First-principles data

wurtzite GaN alloyed with B at 4.17% of the cation sites, (0001) film at 0% biaxial strain, one quasi-random Ga46B2N48 cell / r2SCAN+rVV10 / mean Bader charge on Ga atoms: 1.67 e / mean Bader charge on B atoms: 2.20 e / mean Bader charge on N atoms: -1.69 e
Ga-doped polar orthorhombic Hf0.5Zr0.5O2 (Pca2₁) with Ga on 6.25% of cation sites and charge-compensating vacancies on 1.56% of O sites, stress-free, one quasi-random Hf15Zr15Ga2O63 cell / r2SCAN+rVV10 / mean Bader charge on Ga atoms: 2.01 e / mean Bader charge on Hf atoms: 2.73 e / mean Bader charge on Zr atoms: 2.69 e / mean Bader charge on O atoms: -1.35 e
zb-Al0.83Sc0.17N:Ga with Ga on 33.3% of cation sites, stress-free, one quasi-random Al24Ga16Sc8N48 cell / r2SCAN+rVV10 / mean Bader charge on Ga atoms: 1.62 e / mean Bader charge on Sc atoms: 1.87 e / mean Bader charge on Al atoms: 2.49 e / mean Bader charge on N atoms: -2.10 e
gallium-doped Hf0.5Zr0.5O2, monoclinic P21/c polymorph, 12.5% cation-site substitution, 3.12% of O sites vacant as compensation, clamped to the polar phase's (111) plane at -2% biaxial strain, in its own lowest orientation, one quasi-random Hf14Zr14Ga4O62 cell / r2SCAN+rVV10 (remark: the monoclinic phase is strongly distorted) / mean Bader charge on Ga atoms: 2.01 e / mean Bader charge on Hf atoms: 2.72 e / mean Bader charge on Zr atoms: 2.67 e / mean Bader charge on O atoms: -1.35 e
GaN in the flat-layer P6_3/mmc-type hexagonal structure (planarity imposed), cation sites 18.8% occupied by Si and 6.25% vacant for charge neutrality, stress-free, one quasi-random Ga36Si9N48 cell / r2SCAN+rVV10 / mean Bader charge on Ga atoms: 1.71 e / mean Bader charge on Si atoms: 3.15 e / mean Bader charge on N atoms: -1.88 e
wurtzite GaN alloyed with In at 33.3% of the cation sites, (0001) film at -3% biaxial strain, one quasi-random Ga32In16N48 cell / r2SCAN+rVV10 / mean Bader charge on Ga atoms: 1.67 e / mean Bader charge on In atoms: 1.57 e / mean Bader charge on N atoms: -1.63 e
wurtzite GaN alloyed with Gd at 50% of the cation sites, stress-free, one quasi-random Ga24Gd24N48 cell / r2SCAN+rVV10 / mean Bader charge on Ga atoms: 1.59 e / mean Bader charge on Gd atoms: 1.88 e / mean Bader charge on N atoms: -1.73 e
wurtzite GaN with Y on 33.3% of the cation sites, (0001) film at +1% biaxial strain, one quasi-random Ga32Y16N48 cell / r2SCAN+rVV10 / mean Bader charge on Ga atoms: 1.61 e / mean Bader charge on Y atoms: 1.98 e / mean Bader charge on N atoms: -1.73 e
zb-GaN:B with B on 12.5% of cation sites, stress-free, one quasi-random Ga42B6N48 cell / r2SCAN+rVV10 / mean Bader charge on Ga atoms: 1.65 e / mean Bader charge on B atoms: 2.20 e / mean Bader charge on N atoms: -1.72 e
Hf0.5Zr0.5O2 in the orthorhombic Pbcn structure with 3.12% Ga and 3.12% Ta substitution on the cation sublattice, stress-free, one quasi-random Hf15Zr15GaTaO64 cell / r2SCAN+rVV10 / mean Bader charge on Ga atoms: 2.04 e / mean Bader charge on Hf atoms: 2.74 e / mean Bader charge on Zr atoms: 2.70 e / mean Bader charge on Ta atoms: 3.06 e / mean Bader charge on O atoms: -1.35 e
wurtzite GaN with Zn on 4.17% of the cation sites and O on 4.17% of the anion sites, stress-free, one quasi-random Ga46Zn2N46O2 cell / r2SCAN+rVV10 / mean Bader charge on Ga atoms: 1.67 e / mean Bader charge on Zn atoms: 1.14 e / mean Bader charge on N atoms: -1.67 e / mean Bader charge on O atoms: -1.34 e
Mg and Mo co-doped wurtzite GaN (25% and 8.33% of cation sites, respectively), stress-free, one quasi-random Ga32Mg12Mo4N48 cell / r2SCAN+rVV10 / mean Bader charge on Ga atoms: 1.64 e / mean Bader charge on Mo atoms: 2.24 e / mean Bader charge on Mg atoms: 1.70 e / mean Bader charge on N atoms: -1.71 e
layered hexagonal (held flat) GaN with Be on 18.8% of the cation sites and compensating vacancies on 6.25% of the N sites, stress-free, one quasi-random Ga39Be9N45 cell / r2SCAN+rVV10 / mean Bader charge on Ga atoms: 1.69 e / mean Bader charge on Be atoms: 1.73 e / mean Bader charge on N atoms: -1.81 e
rock salt GaN with In on 33.3% of the cation sites, stress-free, one quasi-random Ga32In16N48 cell / r2SCAN+rVV10 / mean Bader charge on Ga atoms: 1.68 e / mean Bader charge on In atoms: 1.68 e / mean Bader charge on N atoms: -1.68 e
layered hexagonal (held flat) GaN with Sc on 16.7% of the cation sites, with the dopants filling adjacent basal planes in turn, stress-free, Ga40Sc8N48 cell / r2SCAN+rVV10 / mean Bader charge on Ga atoms: 1.70 e / mean Bader charge on Sc atoms: 1.89 e / mean Bader charge on N atoms: -1.73 e
tetragonal P42/nmc ZrO2 with Ga substituting 12.5% of the cation sites and charge-compensating vacancies on 3.12% of the O sites, clamped to the polar phase's (001) plane at -2% biaxial strain, in its own lowest orientation, one quasi-random Zr28Ga4O62 cell / r2SCAN+rVV10 (remark: the tetragonal cell is distorted, and is tetragonal only on average) / mean Bader charge on Ga atoms: 1.98 e / mean Bader charge on Zr atoms: 2.69 e / mean Bader charge on O atoms: -1.34 e
rock salt-type GaN:In (50% of cations), stress-free, one quasi-random Ga24In24N48 cell / r2SCAN+rVV10 / mean Bader charge on Ga atoms: 1.67 e / mean Bader charge on In atoms: 1.67 e / mean Bader charge on N atoms: -1.67 e
antipolar orthorhombic ZrO2 (Pbca) with 3.12% of the cations replaced by Ga and 1.56% of the anions by F, stress-free, one quasi-random Zr31GaO63F cell / r2SCAN+rVV10 / mean Bader charge on Ga atoms: 2.02 e / mean Bader charge on Zr atoms: 2.69 e / mean Bader charge on O atoms: -1.34 e / mean Bader charge on F atoms: -0.81 e
wurtzite GaN with Ca on 25% of the cation sites and Ta on 12.5% of the cation sites, stress-free, one quasi-random Ga30Ca12Ta6N48 cell / r2SCAN+rVV10 / mean Bader charge on Ga atoms: 1.62 e / mean Bader charge on Ta atoms: 2.47 e / mean Bader charge on Ca atoms: 1.45 e / mean Bader charge on N atoms: -1.68 e
Mg+Ti co-substituted GaN in the zinc blende structure (cation site fractions: Mg 25%, Ti 25%), stress-free, one quasi-random Ga24Mg12Ti12N48 cell / r2SCAN+rVV10 / mean Bader charge on Ga atoms: 1.63 e / mean Bader charge on Ti atoms: 2.02 e / mean Bader charge on Mg atoms: 1.69 e / mean Bader charge on N atoms: -1.74 e
P21/c monoclinic ZrO2 with cation-site Ga (6.25%) and anion-site F (3.12%), stress-free, one quasi-random Zr30Ga2O62F2 cell / r2SCAN+rVV10 / mean Bader charge on Ga atoms: 2.03 e / mean Bader charge on Zr atoms: 2.68 e / mean Bader charge on O atoms: -1.34 e / mean Bader charge on F atoms: -0.81 e
tetragonal P42/nmc Hf0.5Zr0.5O2 with Ga substituting 6.25% of the cation sites and charge-compensating vacancies on 1.56% of the O sites, clamped to the polar phase's (001) plane at -3% biaxial strain, in its own lowest orientation, one quasi-random Hf15Zr15Ga2O63 cell / r2SCAN+rVV10 / mean Bader charge on Ga atoms: 2.00 e / mean Bader charge on Hf atoms: 2.72 e / mean Bader charge on Zr atoms: 2.69 e / mean Bader charge on O atoms: -1.35 e
h-BN-like Ga0.75Sc0.25N with 2.08% Gd substitution on the cation sublattice, layers constrained to be planar, stress-free, one quasi-random Ga35Sc12GdN48 cell / r2SCAN+rVV10 / mean Bader charge on Ga atoms: 1.68 e / mean Bader charge on Sc atoms: 1.90 e / mean Bader charge on Gd atoms: 1.87 e / mean Bader charge on N atoms: -1.74 e
rock-salt GaN with 18.8% Ti substitution and 6.25% compensating cation vacancies (both per cation site), stress-free, one quasi-random Ga36Ti9N48 cell / r2SCAN+rVV10 / mean Bader charge on Ga atoms: 1.75 e / mean Bader charge on Ti atoms: 2.09 e / mean Bader charge on N atoms: -1.70 e